Computed values

RPBE gives BaMo2As2 in I4/mmm, no. 139 a density of states within about 0.2 eV of the Fermi level of 0.667 states/eV per atom.
LAK predicts that Mo2Ru2CN3 in P3m1 (at 4 GPa) has a density of states within about 0.2 eV of the Fermi level of 0.785 states/eV per atom.
revTPSS gives In2Ga2SbBi3 in Pm, no. 6 (remark: doubtful: the k-mesh, or the interpolation on it, may be too coarse) a density of states within about 0.2 eV of the Fermi level of 0.248 states/eV per atom.
r2SCAN gives Si3C2Ge in Imm2, no. 44 ((001) biaxial strain, ε = -3%) a density of states within about 0.2 eV of the Fermi level of 0.125 states/eV per atom.